Calculated properties

Formula & Case & Method & Nearest-neighbor distance from the molecule's Cl to surface Mo [Å] & Nearest-neighbour distance from the molecule's Mo to inhibitor O [Å] & Height of the precursor Mo atom above the topmost heavy atom of the undisturbed layer [Å] & q_Bader of the adsorbed molecule [e] \\
\hline
bare Mo(110) & MoCl5 adsorbed on a full inhibitor layer of acetic acid (bound by AcOH → C2H3O* + O* + ½ H2; 3.9 per nm²), less one molecule per cell,, 1.54 nm² cell & r2SCAN+rVV10 & 2.54 & 2.09 & 0.0 & -1.25 \\